Calculated properties

We ran r2SCAN on an In₅SnSb₃Te(203) slab in #1 and found that its surface energy is 0.4 J/m2.